First-principles data

Calculations on the reaction SiF2I* → SiFI* + F* on Si-terminated tetragonal MoSi2(112) with harmonic transition-state theory on optB88-vdW//rev-vdW-DF2 (remark: the same calculation in rev-vdW-DF2 missed its lab check on barriers; only an estimate, as no saddle converged) yield a decadic logarithm of the forward rate coefficient in s⁻¹ at 200 °C of 8.2, a decadic logarithm of the forward rate coefficient in s⁻¹ at 300 °C of 9.0, a decadic logarithm of the forward rate coefficient in s⁻¹ at 400 °C of 9.5 and a base-10 logarithm of the per-site reverse rate constant in s⁻¹ at 300 °C and unit coverages of 8.0. Calculations on Al(acac) adsorbed on Al/Ir-terminated IrAl(110) (acac: acetylacetonate) with RPBE//rev-vdW-DF2 (remark: the same calculation in rev-vdW-DF2 missed its lab check) yield a ΔE_form (ref. Al(s), CH4(g), H2O(g), H2(g)) of 3.20 eV. With hybrid DFT (HSE06), we obtain for K2Hg7 (space group P-3m1) (r2SCAN structure) a Fermi velocity averaged over the Fermi surface of 8.86 ×10⁵ m/s. Calculations on an O atom (bonded to 2 In and 1 Zn; 3.96 Å from the defect) at interstitial H (charge -1; as H on metal; nearest metals Ga at 1.5 Å, Ga at 2.5 Å, Zn at 2.8 Å, Ga at 3.3 Å and Ga at 3.4 Å) in amorphous InGaZnO4 of low density (5.53 g/cm³) with HSE06 on r2SCAN geometries (remark: such values missed their lab check; a learned potential made the glass; usually not the lowest form at this charge; includes a lasting rearrangement of the glass) yield an electric quadrupole coupling constant C_Q of the O-17 nucleus of 5.37 MHz. Calculations on the (Va_O + Sn_Ga) complex in β-gallium(III) oxide (charge +1, on the O site with 3 Ga at 1.84 to 1.94 Å and the Ga site with 4 O at 1.84 to 1.87 Å, atom: Sn with 3 O at 2.05 to 2.08 Å, part of the defect) with r2SCAN ΔSCF (remark: such values missed their lab check, which had only other elements) yield a Sn 3d core-level binding energy shift relative to substitutional Sn on the Ga site in charge state +1 of -0.67 eV, an initial-state component of the Sn 3d XPS chemical shift, referenced to tin substituting for gallium in the +1 charge state of -0.29 eV and a final-state component of the Sn 3d CLS (vs. Sn_Ga with q = +1) of -0.38 eV. With r2SCAN-D4/SMD//B3LYP-D4, we obtain for the breaking of the Si-N bond of the SiN_x model cluster Si(NH2)2(OH)-NHSiH3 by the HF/H3O⁺ pair in water (explicit solvation by 3 extra waters, 1 molar etchant in preassociated form, associative channel, distinct from the lowest channel identified) (remark: this method missed its lab check; ωB97M-V's Si-N barriers are far below those from measured etch rates) a Δ‡G at 25 °C (greatest increase from the reactants or any preceding local minimum) of 38.2 kJ mol⁻¹. Calculations on the reaction Hacac → acac* + H* (by O-H scission; Hacac = acetylacetone (enol)) on bare C54 TiSi2(001) surface (lateral cell area: 1.57 nm²) with r2SCAN+rVV10 (remark: other bonds change too; the slab has a lower form) yield a Bader charge on the reacting O atom in the transition state of -1.18 e and a Bader charge on the reacting H atom in the transition state of 0.07 e. With a collision-limit estimate on ωB97M(2)//PBE0-D3(BJ), we obtain for the gas-phase reaction [BHMe2]2 → 2 BHMe2 (remark: not checked against measurements) an upper-bound log10 k(p→∞) at 200 °C, with k in s⁻¹ of 9.2, an upper-bound log10 k(p→∞) at 300 °C, with k in s⁻¹ of 11.1 and an upper-bound log10 k(p→∞) at 400 °C, with k in s⁻¹ of 12.4. With DFT (PBEsol), we obtain for the band of the antisymmetric Si-H stretch of SiH3 bonded to Si (one mode per cell) at the reacting site before the step SiH3* → SiH* + H2(g) (at two bonded surface atoms (Si-SiH3 and Si-H)) on otherwise hydrogen-terminated Si(110) surface (lateral cell size 1.3 nm²) (remark: not checked against measurements) a per-cell infrared absorption intensity for light polarized normal to the surface of 0.0 km/mol. Calculations on polar orthorhombic (Pca21) Hf0.5Zr0.5O2 with Mg on 3.12% of the cation sites and compensating vacancies on 1.56% of the O sites ((001) film at -3% biaxial strain, one quasi-random Zr16Hf15MgO63 cell, single domain, axis 1 the long one and 3 along the polarization as counted from fluorite) with DFT (PBEsol) (remark: not checked against measurements) yield an elastic stiffness constant C44 of 83 GPa, an elastic stiffness constant C55 of 94 GPa and an elastic stiffness constant C66 of 138 GPa. Calculations on a vacancy of Ti next to interstitial H in anatase TiO2 (space group I41/amd) (charge -3, atom: O with 2 Ti at 1.79 to 1.81 Å, 2.3 Å from the defect) with r2SCAN ΔSCF (remark: such values missed their lab check) yield an O 1s core-level shift (CLS) referenced to the ideal bulk crystal of -0.76 eV, an initial-state term of ΔEB(O 1s) (defective minus perfect crystal) of -0.72 eV and a core-hole screening component of the oxygen 1s XPS chemical shift vs. the defect-free crystal of -0.04 eV. Calculations on the second transition state in the aqueous cleavage of the Si-O bond of SiF3-OSi(NH2)3 (a cluster model of silicon oxynitride) by HF with H3O⁺ (3 further explicit waters, etchant at 1 mol/L, its parts already together, associative path; at this point: Si-O forms) with ωB97M-V/SMD//B3LYP-D4 yield a WBI of the Si–O bond to the leaving group of 0.61, an IAO-derived charge of the silicon center of 2.05 e, an intrinsic atomic orbital (IAO) charge of the departing oxygen of -0.99 e and a forming-bond Si–O Wiberg index of 0.05. Calculations on the gas-phase reaction IrO2H2⁻ → Ir(O)H2 + O⁻ with ωB97M-V//ωB97X-D3(BJ) (remark: not checked against measurements; unsure, as CCSD(T) disagrees; a ground state's spin is unsure) yield a dissociation energy at 0 K of 4.99 eV. With RPBE at r2SCAN's lattice, we obtain for the (O_i + O_i) complex in monoclinic hafnia (space group P21/c, no. 14) (charge +1, at a 3-fold site of O, C1 symmetry, local vibrational mode: the 2nd highest of 2) (remark: its lab check passed, but had no case like this) a wave number within the harmonic approximation of 875 1/cm. With PBE0-D3(BJ)//ωB97X-D3(BJ), we obtain for the gas-phase negative-ion formation process HfF + e⁻ → F⁻ + Hf (remark: not checked against measurements; an atom's spin-orbit lowering may be too small) a thermochemical threshold at 0 K of 3.53 eV. With RPBE on r2SCAN+rVV10 geometries, we obtain for Zn adatom on free-standing 1L 1H-MoSe2 with one V_Mo point defect (remark: not checked against measurements; leaving the opening costs more) an activation energy for penetration of the sheet from the site where it lands of 0.00 eV. Calculations on H2 adsorbed on Ir(211) with detailed balance with unit sticking on rev-vdW-DF2 (remark: this method missed its lab check on binding energies; some starts fell apart, so it may be short-lived) yield a log10 of the rate constant for desorption in s⁻¹ at 200 °C of 11.6, a log10 of the rate constant for desorption in s⁻¹ at 300 °C of 11.6 and a log10 of the rate constant for desorption in s⁻¹ at 400 °C of 11.5. Calculations on gaseous SO2 (name: sulfur dioxide) with ωB97M-V//ωB97X-D3(BJ) yield an O 2p character of the vertically ionized orbital of 66 %, a S 3s character of the vertically ionized orbital of 17 %, a S 3p character of the vertically ionized orbital of 10 %, a portion of the vertically ionised orbital falling outside the shells occupied in the free atoms of 7 % and a √⟨r²⟩ of the orbital emptied upon vertical ionization of 1.5 Å. Calculations on the gas-phase reaction MnI(CO)5 → Mn(CO)5 + I with a collision-limit estimate on r2SCAN-D4//PBE0-D3(BJ) (remark: not checked against measurements) yield an upper-bound log10 k(p→∞) at 200 °C, with k in s⁻¹ of -5.5, an upper-bound log10 k(p→∞) at 300 °C, with k in s⁻¹ of -1.6 and an upper-bound log10 k(p→∞) at 400 °C, with k in s⁻¹ of 1.2. Calculations on the gas-phase reaction Rh(allyl)(chd) + H2 → RhH(chd) + propene (chd: 1,3-cyclohexadiene) with ωB97M(2)//PBE0-D3(BJ) (remark: not checked against measurements; a lower saddle may have been missed; oxidative addition wasn't searched) yield an apparent enthalpy barrier of the single step at 298 K, relative to infinitely separated reactants of 178.5 kJ mol⁻¹. With HSE06-D3(BJ)//r2SCAN+rVV10, we obtain for the etch reaction ZnCl2(s) + 2 HNMe2(g) → Zn(NMe2)2(g) + 2 HCl(g) of bulk ZnCl2 (space group Pna21) (remark: only r2SCAN+rVV10 has a lab check's verdict) a total reaction energy per atom removed of 4.25 eV. With rev-vdW-DF2 with HSE06 band edges, we obtain for the point defect Zn_Ge in cristobalite-like germanium diselenide (space group I-42d, no. 122) (using elemental reference phases for the atomic chemical potentials) (remark: not checked against measurements) a formation energy (EF = Eg/2) of 0.54 eV and a ground-state defect charge for EF − EV = Eg/2 of -2 e. With r2SCAN+rVV10, we obtain for the etch reaction BaF2(s) + Hacac(g) → BaF(acac)(g) + HF(g) of bulk solid BaF2 (space group Fm-3m) a total reaction energy per atom removed of 3.78 eV. Calculations on the reaction HfCl4 → HfCl3* + Cl* at a full inhibitor layer of 2,2,6,6-tetramethyl-3,5-heptanedione (enol) (bound by Hthd → C11H19O2* + ½ H2; 1.3 per nm²) on pristine W(110) (lateral cell area: 1.48 nm²) with r2SCAN+rVV10 yield a Bader charge on the reacting W atom in the transition state of 0.17 e, a Bader charge on the reacting Hf atom in the transition state of 1.85 e and a Bader charge on the reacting Cl atom in the transition state of -0.68 e. With LAK on r2SCAN geometries, we obtain for SiGe (F-43m) with Sb on 1.56% of the Si sites (3.7×10²⁰ cm⁻³) (ordered alloy, periodic array of neutral dopants, at the undoped r2SCAN lattice, no spin-orbit coupling) (remark: not checked against measurements) a CBM-referenced L-valley energy of the dopant-free host of 0.451 eV and a change from undoped to doped in the band-edge-referenced energy of the L conduction valley of -0.013 eV. With DFT (r2SCAN), we obtain for SnO2 (P42/mnm) with Ta on 6.25% of the Sn sites (1.7×10²¹ cm⁻³) (periodic array of neutral dopants, at the undoped r2SCAN lattice, no spin-orbit coupling) (remark: not checked against measurements) a mean energy of the second-lowest Ta d level in the conduction band (above the valence band edge) of 3.47 eV, a bottom of the second-lowest Ta d level in the conduction band (above the valence band edge) of 3.37 eV, a top of the second-lowest Ta d level in the conduction band (above the valence band edge) of 3.52 eV, a filling of the second-lowest Ta d level in the conduction band of 1 % and a share on Ta of the second-lowest Ta d level in the conduction band of 63 %. Calculations on the gas-phase reaction SeMeF → SeMe + F with CCSD(T)//PBE0-D3(BJ) yield a bond dissociation energy at 298 K (as an enthalpy) of 329.1 kJ mol⁻¹. With r2SCAN molecular dynamics, we obtain for the recoil ejection of Cl from the surface of initially clean Cu(100) surface with Cl at a coverage of 1.0 × 10¹⁴ cm⁻² (outward normal impulse on an outermost chlorine atom bound to the surface via 4 copper neighbors, recoil energy 3.771 eV, one trajectory in a 1.01 nm² simulation cell at 0 K) (remark: the fragment may still share charge with the slab where its flight was stopped) a normal component of the Cl kinetic energy after 13.21 fs of 3.23 eV, a normal component of the Cl kinetic energy after 24.46 fs of 2.53 eV, a normal component of the Cl kinetic energy after 40.16 fs of 1.75 eV, a normal component of the Cl kinetic energy after 55.75 fs of 1.26 eV and a normal component of the Cl kinetic energy after 77.96 fs of 0.91 eV. With hybrid DFT (HSE06), we obtain for the point defect Cu_Hf in HZO (space group Pc, no. 7) (polar orthorhombic phase, Hf and Zr in alternate (001) planes, charge -1, spin 1, about C1 symmetry, nucleus: Cu with 5 O at 1.93 to 2.09 Å, part of the defect and with the most spin) (remark: transition-metal guests' couplings missed their lab check; the orbital term is left out, and may be large) a dipolar ⁶³Cu hyperfine coupling A_dip (A∥ = A_iso + 2A_dip) of 21.0 MHz. With PBEsol on rescaled r2SCAN geometries, we obtain for an unsupported (111) film with a thickness of 0.93 nm, made of nickel disilicide (space group Fm-3m, no. 225) (9 atomic layers thick, terminated on each side by Si 0.78 Å above the next Ni plane before relaxation, current in the [1-21] direction at 300 K) (remark: not checked against measurements) a Sharvin conductance per unit width with EF shifted by -0.2 eV of 5.52 G₀/nm, a Sharvin conductance per unit width with EF shifted by -0.1 eV of 5.59 G₀/nm, a Sharvin conductance per unit width with EF shifted by +0.1 eV of 9.55 G₀/nm and a Sharvin conductance per unit width with EF shifted by +0.2 eV of 9.92 G₀/nm. Calculations on the aqueous oxidation of the Si-Si bond of SiH3-SiH3 (a cluster model of silicon) by H2O2 with HCl (3 additional explicit water molecules, 1 M preassociated etchant, single-step oxidation) with r2SCAN-D4/SMD//B3LYP-D4 (remark: this method missed its lab check; the change with temperature is unreliable) yield a lg(k/s⁻¹) per bond from Eyring theory at 80 °C and c(preassociated etchant) = 1 mol/L of -1.4. Calculations on the gas-phase ion-pair formation e⁻ + SiMe(OSiH3) → SiMe⁺ + SiH3O⁻ + e⁻ with B2GP-PLYP-D3(BJ)//ωB97X-D3(BJ) (remark: not checked against measurements) yield a thermochemical threshold at 0 K of 9.18 eV.